Simulation summary

Formula; Space group; Method; Result
Ba2TiSe4; #11; r2SCAN+rVV10; "field gradient Vzz (Ti) 1.26 ×10²¹ V/m²; field gradient's asymmetry (Ti) 0.45; quadrupole coupling size (Ti) 7.52 MHz; highest NQR line (Ti) 1.58 MHz"
Fe3AlC; #166; DFT-r2SCAN; "field gradient Vzz (Fe) -8.52 ×10²¹ V/m²; field gradient's asymmetry (Fe) 0.02; field gradient Vzz (Al) 0.56 ×10²¹ V/m²; field gradient's asymmetry (Al) 0.00; quadrupole coupling size (Al) 1.98 MHz; highest NQR line (Al) 0.594 MHz"
Y3Rh9Ga3Si2; #189; DFT-r2SCAN; "field gradient Vzz (Si) -1.26 ×10²¹ V/m²; field gradient's asymmetry (Si) 0.00"
Ca2CuAl; #38; DFT-r2SCAN; "field gradient Vzz (Cu) -2.72 ×10²¹ V/m²; field gradient's asymmetry (Cu) 0.83; quadrupole coupling size (Cu) 14.5 MHz; highest NQR line (Cu) 8.01 MHz; field gradient Vzz (Al) -0.89 ×10²¹ V/m²; field gradient's asymmetry (Al) 0.08"
PdPt3Cu6; #11; DFT-r2SCAN; "field gradient Vzz (Pd) 1.29 ×10²¹ V/m²; field gradient's asymmetry (Pd) 0.13; quadrupole coupling size (Pd) 20.6 MHz; highest NQR line (Pd) 6.17 MHz"
Ca4NiZn; #15; DFT-r2SCAN; "field gradient Vzz (Ni) -0.90 ×10²¹ V/m²; field gradient's asymmetry (Ni) 0.85; quadrupole coupling size (Ni) 3.52 MHz; highest NQR line (Ni) 1.96 MHz; field gradient Vzz (Zn) -1.04 ×10²¹ V/m²; field gradient's asymmetry (Zn) 0.75"
Cs2TlLaBr6; P21/c; r2SCAN+rVV10; "field gradient Vzz (La) 2.39 ×10²¹ V/m²; field gradient's asymmetry (La) 0.53; quadrupole coupling size (La) 11.9 MHz; highest NQR line (La) 2.48 MHz"
Ga3AsTeSe2; #8; r2SCAN+rVV10; "field gradient Vzz (As) 3.36 ×10²¹ V/m²; field gradient's asymmetry (As) 0.25; quadrupole coupling size (As) 25.3 MHz; highest NQR line (As) 12.8 MHz; field gradient Vzz (Te) -20.4 ×10²¹ V/m²; field gradient's asymmetry (Te) 0.54"
CsRb(IO3)2; Pm; DFT-r2SCAN; "field gradient Vzz (Cs) 2.70 ×10²¹ V/m²; field gradient's asymmetry (Cs) 0.37; quadrupole coupling size (Cs) 0.224 MHz; highest NQR line (Cs) 0.047 MHz; field gradient Vzz (Rb) 1.59 ×10²¹ V/m²; field gradient's asymmetry (Rb) 0.67"
MoPd6Sn; #123; DFT-r2SCAN; "field gradient Vzz (Mo) -1.25 ×10²¹ V/m²; field gradient's asymmetry (Mo) 0.00; quadrupole coupling size (Mo) 0.666 MHz; highest NQR line (Mo) 0.200 MHz; field gradient Vzz (Sn) -0.81 ×10²¹ V/m²; field gradient's asymmetry (Sn) 0.00"
Ti2ReB2; #127; DFT-r2SCAN; "field gradient Vzz (Ti) -1.56 ×10²¹ V/m²; field gradient's asymmetry (Ti) 0.71; quadrupole coupling size (Ti) 9.32 MHz; highest NQR line (Ti) 1.89 MHz; field gradient Vzz (Re) 18.5 ×10²¹ V/m²; field gradient's asymmetry (Re) 0.00"
Rb2Ac2HfS6; #12; r2SCAN+rVV10; "field gradient Vzz (Hf) -4.10 ×10²¹ V/m²; field gradient's asymmetry (Hf) 0.09; quadrupole coupling size (Hf) 334 MHz; highest NQR line (Hf) 71.5 MHz"
YMg16Al12; #217; DFT-r2SCAN; "field gradient Vzz (Y) 0.00 ×10²¹ V/m²; field gradient Vzz (Al) -1.09 ×10²¹ V/m²; field gradient's asymmetry (Al) 0.12; quadrupole coupling size (Al) 3.85 MHz; highest NQR line (Al) 1.15 MHz"
Li2SnP2O7; P-1; DFT-r2SCAN; "field gradient Vzz (Sn) -13.1 ×10²¹ V/m²; field gradient's asymmetry (Sn) 0.43"
Gd(SH)2Cl; #11; r2SCAN+rVV10; "field gradient Vzz (Gd) 3.98 ×10²¹ V/m²; field gradient's asymmetry (Gd) 0.90; quadrupole coupling size (Gd) 122 MHz; highest NQR line (Gd) 68.8 MHz; field gradient Vzz (Cl) -4.41 ×10²¹ V/m²; field gradient's asymmetry (Cl) 0.57"
Nd2NiO4; #139; r2SCAN+U; "field gradient Vzz (Ni) 11.3 ×10²¹ V/m²; field gradient's asymmetry (Ni) 0.00; quadrupole coupling size (Ni) 44.4 MHz; highest NQR line (Ni) 22.2 MHz"
La3ZnIn; Cmcm; DFT-r2SCAN; "field gradient Vzz (Zn) -0.92 ×10²¹ V/m²; field gradient's asymmetry (Zn) 0.04; quadrupole coupling size (Zn) 2.73 MHz; highest NQR line (Zn) 0.818 MHz; field gradient Vzz (In) -1.24 ×10²¹ V/m²; field gradient's asymmetry (In) 0.20"
GdCdGa; P-62m; DFT-r2SCAN; "field gradient Vzz (Gd) -11.5 ×10²¹ V/m²; field gradient's asymmetry (Gd) 0.78; quadrupole coupling size (Gd) 353 MHz; highest NQR line (Gd) 194 MHz; field gradient Vzz (Cd) -3.39 ×10²¹ V/m²; field gradient's asymmetry (Cd) 0.75"
L12 ScPt3; Pm-3m; DFT-r2SCAN; field gradient Vzz (Sc) 0.00 ×10²¹ V/m²
CsLiThBr6; #163; r2SCAN+rVV10; "field gradient Vzz (Br) 5.84 ×10²¹ V/m²; field gradient's asymmetry (Br) 0.89; quadrupole coupling size (Br) 43.6 MHz; highest NQR line (Br) 24.5 MHz"
LuPd2Si2; I4/mmm; DFT-r2SCAN; "field gradient Vzz (Lu) 0.23 ×10²¹ V/m²; field gradient's asymmetry (Lu) 0.00; quadrupole coupling size (Lu) 19.2 MHz; highest NQR line (Lu) 4.11 MHz; field gradient Vzz (Pd) 1.24 ×10²¹ V/m²; field gradient's asymmetry (Pd) 0.00"
Ba6SbAs2P; #14; r2SCAN+rVV10; "field gradient Vzz (Sb) 13.0 ×10²¹ V/m²; field gradient's asymmetry (Sb) 0.60; quadrupole coupling size (Sb) 171 MHz; highest NQR line (Sb) 48.4 MHz; field gradient Vzz (As) -5.11 ×10²¹ V/m²; field gradient's asymmetry (As) 0.70"
NpH2F4; #10; r2SCAN+rVV10; "field gradient Vzz (H) 3.26 ×10²¹ V/m²; field gradient's asymmetry (H) 0.00; quadrupole coupling size (H) 0.225 MHz; highest NQR line (H) 0.169 MHz"
Na2MnNpSe4; P2/m; DFT-r2SCAN; "field gradient Vzz (Mn) -0.70 ×10²¹ V/m²; field gradient's asymmetry (Mn) 0.85; quadrupole coupling size (Mn) 5.61 MHz; highest NQR line (Mn) 1.52 MHz"